[r2SCAN with a full core hole] non-crystalline InGaZnO4, O atom (neighbours Ga at 1.88 Å (which has 5 O), Zn at 2.00 Å (5 O), In at 2.10 Å (5 O), In at 2.17 Å (5 O)), defect-free quenched configuration #1, spectral broadening 1 eV, measured ZnO peak used as the energy calibration standard (remark: such values missed their lab check; a learned potential made the glass): oxygen K-edge XAS onset (0.25 Mb cross-section threshold) = 532.52 eV, E_centroid (O K-edge XAS, 528–548 eV) = 538.91 eV, O K-edge XANES peak energy (peak 1 of 3) = 533.8 eV, O K-edge absorption peak energy (2nd of 3 peaks) = 537.5 eV, O K-edge XANES peak position (peak 3 of 3) = 538.9 eV